Simulation summary

When single N atom adsorbed on an a-SiO2 slab bearing 4.1 OH per square nanometre (coverage of 0.69 nm⁻²) is calculated with ωB97M-V//r²SCAN+rVV10 (remark: the same calculation in r2SCAN+rVV10 missed its lab check; one small patch, and a learned potential made the glass; the surface is metastable, as it has a lower form; a bond of the surface opens), the E_ads (negative for stable adsorption) is -1.04 eV and the energy of adsorption from half an isolated N2 molecule is 3.97 eV.